Formula	Space group	System	Functional	Remark	Result
MoO2Cl2	Pmc21	sheet, 2 layers	LAK	-	ionization potential 8.50 eV
LaZr2Sn	Cmcm, #63	-	DFT (PBEsol)	-	formation energy -0.46 eV/atom
Mg2Ga5	I4/mmm, #139	neutral Mg_Ga (9-fold site), supercell of 28 atoms	r2SCAN meta-GGA	-	density of states within about 0.4 eV of the Fermi level 0.244 states/eV per atom
AgBi2F8	C2/m	(110) surface, 7.0 Å film	DFT-LDA	-	density of states within about 0.2 eV of the Fermi level 0.423 states/eV per atom
Co2NiCu	R3m	(11-20) surface, 6.2 Å film	r2SCAN meta-GGA	doubtful: it includes the strain energy of another functional's geometry	surface energy 2.35 J/m2
Ti2FeRuAl4	P-4m2, #115	-	ωB97X	doubtful: it includes the strain energy of another functional's geometry	energy of mixing from TiRuAl2 and TiFeAl2 in the F-43m structure 2.534 meV/atom
Ti2Te	I4/mmm	(110) surface, 12.3 Å film	r2SCAN+SOC	-	calculated band gap 0.00 eV
Ga2S2Te	I41md	Mo substituting for Ga, 1 in 16	AK13	doubtful: the run may have ended in a false, metastable or unconverged electronic or spin state	net spin moment of the cell 1 μB; largest spin moment on one atom 0.906 μB
NbV5W4(110)	P4/mmm, #123	8.6 Å thin film	r2SCAN+SOC	-	work function 4.79 eV
Ba2Ag	P-3m1, #164	-	SevenNet-l3i5 (machine-learned potential)	without LO-TO splitting	highest zone-center phonon 82 cm-1
MgPtPd4(100)	Cmmm, #65	7.8 Å thin film	r2SCAN meta-GGA	-	surface energy 1.72 J/m2
NbSn3S8	-	neutral Nb_Sn (site 1 of 2) in a sheet, 36-atom host supercell, chemical potentials taken from the elemental phases	SOGGA	doubtful: it includes the strain energy of another functional's geometry	formation energy -1.66 eV
Ta3TiC4(11-20)	R-3m, #166	4.7 Å thin film	r2SCAN meta-GGA	-	mean distance to the nearest neighbour 2.148 Å; distance between the film's outermost nuclei 3.212 Å; shortest distance between two atoms 2.091 Å
ErS	Fm-3m	-	SCAN+rVV10	not the ground state	magnetic moment 1.22 μB/atom
Sc4Pt2AgZn(11-20)	R-3m, #166	11.6 Å thin film	r2SCAN+SOC	-	work function 3.74 eV
Fe14GaGe	Cmmm, #65	neutral V_Fe (site 1 of 6), supercell of 32 atoms	r2SCAN meta-GGA	-	mean outward shift of the defect site's first shell of neighbours -0.113 Å; largest shift of a host atom 0.143 Å